DFT results

* CuPAsN (C2): DFT-HSE06 (remark: doubtful: it includes the strain energy of another functional's geometry) energy of mixing from CuPN2 and CuPAs2 in the I-42d structure 202.7 meV/atom